Calculated properties

When interstitial Zr in diamond cubic Si (space group Fd-3m) (charge +1, spin 3/2, about Td symmetry, nucleus: Si with 4 Si at 2.35 to 2.36 Å, 6.1 Å from the atom with the most spin, mean of 24 alike) is calculated with r²SCAN on HSE06 geometries, the atomic spin population (Voronoi partitioning) is 0.011 electrons.
When Si-site Mn in 4H-SiC (space group P63mc) (4H polytype, charge 0, spin 3/2, on the hexagonal site of Si, about C3v symmetry, nucleus: Mn with 4 C at 1.96 to 2.00 Å, part of the defect and with the most spin) is calculated with DFT-HSE06 (remark: may be spin-contaminated), the atomic spin population (Voronoi partitioning) is 3.383 electrons, the s-projected spin magnetization within the atom's PAW sphere is 0.027 electrons, the p contribution to the site's PAW-sphere spin magnetisation is 0.012 electrons and the Nd↑ − Nd↓ in the atom's PAW sphere is 3.245 electrons.
When a C interstitial defect in monoclinic HfO2 (space group P21/c) (charge +3, spin 1/2, about C1 symmetry, nucleus: Hf with 7 O at 2.03 to 2.23 Å and 1 C at 2.62 Å, 2.62 Å from the atom with the most spin) is calculated with DFT-HSE06 (remark: this charge is never the stable one), the atomic spin population (Voronoi partitioning) is 0.006 electrons and the Nd↑ − Nd↓ in the atom's PAW sphere is 0.004 electrons.